DFT results

When CH$_3$CH$_2$I on (CH$_3$)$_3$CN/Mo(110) at a precoverage of 2.9 (CH$_3$)$_3$CN/nm² (1.75 nm² cell) is calculated with r²SCAN+rVV10//rev-vdW-DF2 (remark: the same calculation in rev-vdW-DF2 missed its lab check on clean surfaces; the clean surface's cell may differ in width), the shift in adsorption energy vs. the clean surface (positive if weaker) is 0.41 eV.
When additional O adatom on Ru(0001) already carrying 5.0 O atoms/nm² (1.59 nm² cell) is calculated with RPBE//rev-vdW-DF2 (remark: the same calculation in rev-vdW-DF2 missed its lab check on clean surfaces; the clean surface's cell may differ in width), the shift in adsorption energy vs. the clean surface (positive if weaker) is 0.58 eV.
We ran RPBE//rev-vdW-DF2 on Ni(dmap)2 adsorbed on Ni/Si-terminated NiSi(111) precovered with 2.6 Si per nm² (1.54 nm² cell, dmap: 1-dimethylamino-2-propoxide) (remark: the same calculation in rev-vdW-DF2 missed its lab check on clean surfaces; an adsorbed state may be short-lived; it binds differently on the clean surface) and found that its shift in adsorption energy vs. the clean surface (positive if weaker) is 0.10 eV.
When Al(CH3)3 adsorbed on Rh(111) precovered with 7.0 CH3 per nm² (1.01 nm² cell) is calculated with optB88-vdW//rev-vdW-DF2 (remark: the same calculation in rev-vdW-DF2 missed its lab check on clean surfaces; it binds differently on the clean surface), the shift in adsorption energy vs. the clean surface (positive if weaker) is 1.34 eV.
When Al(CH3)3 adsorbed on Al-terminated θ-CuAl2(001) precovered with 6.8 CH3 per nm² (1.46 nm² cell) is calculated with rev-vdW-DF2 (remark: this method missed its lab check on clean surfaces; the surface itself rearranges; it binds differently on the clean surface), the shift in adsorption energy vs. the clean surface (positive if weaker) is 0.48 eV.
When Si3H8 adsorbed on Si-terminated TaSi2(10-12) precovered with 9.2 Cl per nm² (1.53 nm² cell) is calculated with rev-vdW-DF2 (remark: this method missed its lab check on clean surfaces; the surface itself rearranges; it may split as it lands; an adsorbed state may be short-lived; may include a further rebuilding of the surface; the layer is metastable; it binds differently on the clean surface), the shift in adsorption energy vs. the clean surface (positive if weaker) is 0.76 eV.
When HCHO on CH/Ir(111) at a precoverage of 3.9 CH/nm² (1.03 nm² cell) is calculated with RPBE//rev-vdW-DF2 (remark: the same calculation in rev-vdW-DF2 missed its lab check on clean surfaces; an adsorbed state may be short-lived), the shift in adsorption energy vs. the clean surface (positive if weaker) is 0.21 eV.
We ran RPBE//rev-vdW-DF2 on MoOCl$_4$ on Si-terminated tetragonal MoSi$_2$(112) with 16.9 preadsorbed Si atoms/nm² (1.24 nm² cell) (remark: the same calculation in rev-vdW-DF2 missed its lab check on clean surfaces; the surface itself rearranges; the layer rearranges into a lower form than its reference; it may split as it lands; the layer has a lower arrangement that the search missed) and found that its shift in adsorption energy vs. the clean surface (positive if weaker) is 0.41 eV.
When Co(tmeda)Cl2 adsorbed on Co/Si-terminated CoSi(100) precovered with 14.1 Si per nm² (1.56 nm² cell, tmeda: tetramethylethylenediamine) is calculated with rev-vdW-DF2 (remark: this method missed its lab check on clean surfaces; the surface itself rearranges; an adsorbed state may be short-lived; it binds differently on the clean surface), the shift in adsorption energy vs. the clean surface (positive if weaker) is 1.41 eV.
We ran RPBE//rev-vdW-DF2 on atomic Cl adsorbed on Si-terminated CoSi2(111) precovered with 2.0 Co(Cp) per nm² (1.49 nm² cell) (remark: the same calculation in rev-vdW-DF2 missed its lab check on clean surfaces; the clean surface's cell may differ in width) and found that its shift in adsorption energy vs. the clean surface (positive if weaker) is -0.33 eV.
We ran rev-vdW-DF2 on atomic H adsorbed on Al/Ni-terminated NiAl(110) precovered with 3.7 (Cp) per nm² (1.64 nm² cell) (remark: this method missed its lab check on clean surfaces; the clean surface's cell may differ in width) and found that its shift in adsorption energy vs. the clean surface (positive if weaker) is 0.02 eV.
We ran rev-vdW-DF2 on TiCl$_4$* on Si-terminated C54-TiSi$_2$(111) precovered by Cl* at 10.3 nm⁻² (1.36 nm² cell) (remark: this method missed its lab check on clean surfaces; the surface itself rearranges; the layer rearranges into a lower form than its reference; it may split as it lands; may include a further rebuilding of the surface; it binds differently on the clean surface) and found that its shift in adsorption energy vs. the clean surface (positive if weaker) is 0.33 eV.